Hf3N4 [#220] by HSE06@PBE => calculated E_gap 2.98 eV [experiment: Hf3N4 (cubic (c-Hf3N4), I-43d): band gap = 1.8 eV]
HfWN2 [#174], biaxially strained by -2.25% in the (0001) plane by PBE => calculated E_gap 0.00 eV
Mn5O8 [C2/m], -3.6% uniaxial strain along [010], other dimensions held by PBEsol => calculated E_gap 0.00 eV
2H-SiC [#186], hexagonal wurtzite as starting point by GW (G0W0 from PBE) => calculated E_gap 3.17 eV [experiment: band gap = 3.2 eV (2H)]
orthorhombic BaTiO3, +4.5% [100] uniaxial strain by LDA => calculated E_gap 2.04 eV [experiment: unstrained BaTiO3 (tetragonal, P4mm): band gap = 3.26 eV (298 K)]
Ge3Si3C [#8], +2% [001] uniaxial strain by AM05 => calculated E_gap 0.00 eV
Co2ReGa [#225] by MS2 => calculated E_gap 0.00 eV
SnGeS3Se [#1], biaxially strained by +1.5% in the (001) plane by HSE06@PBE => calculated E_gap 2.91 eV